## Sc4SnGeSe2 (P2/m)
LDA results
remark: doubtful: it includes the strain energy of another functional's geometry
energy of mixing ΔE$_{mix}$ (reference states: Sc$_2$GeSe and Sc$_2$SnSe, both in space group R$\bar{3}$m): 19.89 meV/atom

## Au$_5$Cu (#189), neutral O at an interstitial site ($\mathrm{O_{i}}$), 36-atom host supercell, Cu-rich regime
MACE-MPA-0 (machine-learned potential) results
formation energy E$_f$: 0.59 eV

## Ag$_3$CuS$_8$Sn$_2$Zn$_2$ (#1)
PBEsol+D3 results
remark: doubtful: it includes the strain energy of another functional's geometry
formation enthalpy: -0.40 eV atom⁻¹

## K2TlSbCl6 (R3), neutral Cl vacancy (site 1 of 2), 30-atom cell, from the pure elements
PET-OMat-S+D3(BJ) (machine-learned potential) results
formation energy E$_f$: 3.05 eV

## (110)-oriented AlFeIrNb surface (#216), 6.4-Å-thick slab
PET-OMat-S (machine-learned potential) results
surface energy γ: 2.03 J/m^2

## NiSTe (#156), freestanding sheet, 2-layer
HSE06+D3(BJ) results
near-Fermi-level density of states (DOS, window half-width ≈ 0.2 eV): 0.265 states/eV per atom

## BF$_3$Na$_2$O$_4$S (#2), Mg substituting for Na ($\mathrm{Mg_{Na}}$) (next to 3 F and 3 O), site fraction 1/8
PBEsol results
substitution energy: 2.65 eV

## Ba$_3$CaCo$_2$N$_2$Na$_2$ (#69)
r²SCAN results
atomic volume: 23.8 Å^3/atom